| formula | case | theory | remark | log10 of the forward rate constant in s⁻¹ at 200 °C | log10 of the forward rate constant in s⁻¹ at 300 °C | log10 of the forward rate constant in s⁻¹ at 400 °C |
|---|---|---|---|---|---|---|
| reaction Al(dmap)I2* → AlI2* + dmap* on Al/Ni-terminated NiAl(110) | dmap: 1-dimethylamino-2-propoxide | harmonic transition-state theory on RPBE//rev-vdW-DF2 | a bond is so stretched that an adsorbate may be little more than its pieces; the barrier may be far too high, as the path may not begin at the reactant's lowest pose; DFT didn't follow the whole path; the reactant is unbound in this method, so this means little | 6.3 | 7.6 | 8.5 |